NbTiC (P3m1) by DFT-PBE => ΔHf -0.59 eV per atom
TaCrN2 (P-6, no. 174) by DFT-PBEsol (remark: doubtful: it includes the strain energy of another functional's geometry) => ΔHf -0.95 eV per atom
ZnHgSeTe (P3m1, no. 156) by MACE-MPA-0 (machine-learned potential) => ΔHf -0.38 eV per atom
WGe2 (tungsten digermanide) (I4/mmm, no. 139) by DFT-PBE => ΔHf 0.11 eV per atom
Pb2ZrTiO6 (lead zirconate titanate 50/50) (I4mm, no. 107) by DFT-PBEsol => ΔHf -2.47 eV per atom
Pd4SiGe3 (Pm) by PET-OMat-S (machine-learned potential) => ΔHf -0.46 eV per atom
In2TeS (R-3m, no. 166) by DFT-PBE => ΔHf -0.40 eV per atom
HfPtZr2Te8, sheet by DFT-PBE => ΔHf -0.65 eV per atom
NbMoS2Se2 (P3m1, no. 156) by PBE+D3(BJ) => ΔHf -0.92 eV per atom
Pb4C3Ge (Amm2) by MACE-MPA-0 (machine-learned potential) => ΔHf 1.20 eV per atom
TiFePt2Ni4 (Pmmm, no. 47) by DFT (LDA) => ΔHf -0.40 eV per atom
In3Al3P3Sb2As (Amm2, no. 38) by PBE+D4 (remark: doubtful: it includes the strain energy of another functional's geometry) => ΔHf -0.24 eV per atom
Pb2SSe (R-3m, no. 166) by DFT-PBEsol => ΔHf -0.54 eV per atom
ZrWN2 (P-6m2) by PET-OMat-S (machine-learned potential) => ΔHf -0.87 eV per atom
TiCo2NiSi2 (Pmn21, no. 31) by DFT-PBEsol => ΔHf -0.68 eV per atom
PbZrO3 (Amm2) by DFT-PBEsol (remark: doubtful: it includes the strain energy of another functional's geometry) => ΔHf -2.55 eV per atom
TiWGe2Si2 (C2, no. 5) by DFT-PBEsol => ΔHf -0.35 eV per atom
PbTe (lead monotelluride) (P63/mmc, no. 194) by rSCAN (remark: doubtful: it includes the strain energy of another functional's geometry) => ΔHf -0.36 eV per atom; vs measured: PbTe (Fm-3m): formation enthalpy = -70.7 kJ/mol, or -0.366 eV/atom (298 K)
RuCoIrSi6 (Imm2, no. 44) by DFT-r2SCAN (remark: doubtful: it includes the strain energy of another functional's geometry) => ΔHf -0.43 eV per atom
Fe2Ru3Ni3 (Pmmm, no. 47) by DFT-PBEsol => ΔHf 0.10 eV per atom
SnSi2GeO8 (P-4m2, no. 115) by DFT (LDA) => ΔHf -2.22 eV per atom
InGa3S4 (P3m1, no. 156) by r2SCAN+D3(BJ) (remark: doubtful: it includes the strain energy of another functional's geometry) => ΔHf -0.79 eV per atom
β′-NbRu by PET-OMat-S (machine-learned potential) => ΔHf -0.16 eV per atom
ZrSiC2 (P63mc, no. 186) by DFT-PBE => ΔHf -0.04 eV per atom
Ti4MoCN4 (R3m, no. 160) by AM05 (remark: doubtful: it includes the strain energy of another functional's geometry) => ΔHf -1.41 eV per atom
YHf2Zr (P-6m2, no. 187) by DFT-PBE (remark: doubtful: it includes the strain energy of another functional's geometry) => ΔHf 0.09 eV per atom
Ti4Al3Ru (Im-3m, no. 229) by DFT-r2SCAN (remark: doubtful) => ΔHf -0.42 eV per atom
NbSbCl (P3m1, no. 156) by PBE+D3(BJ) => ΔHf -0.56 eV per atom
Pd4GeSi (C2/m, no. 12) by DFT-PBE (remark: doubtful: it includes the strain energy of another functional's geometry) => ΔHf -0.50 eV per atom
HfVO4 (Pc, no. 7) by DFT-r2SCAN (remark: doubtful: it includes the strain energy of another functional's geometry) => ΔHf -3.21 eV per atom
Pb2YTaS6 (C2/m, no. 12) by SevenNet-l3i5 (machine-learned potential) => ΔHf -1.00 eV per atom
CeLaTa2Se2 (P4mm, no. 99) by DFT (LDA) (remark: doubtful: it includes the strain energy of another functional's geometry) => ΔHf -0.56 eV per atom